Computed values

Within optB88-vdW, Sb substituting for Nb (site 1 of 2) in Nb3S4 [P-3m1] (1 in 12) (remark: doubtful: it includes the strain energy of another functional's geometry) is found to have a substitutional energy of 4.6 eV.

Within DFT (LDA), a 2D slab of CdCl2-type CoCl2 (thickness of 2 layers) is found to have a cleavage energy of 0.1 J m-2.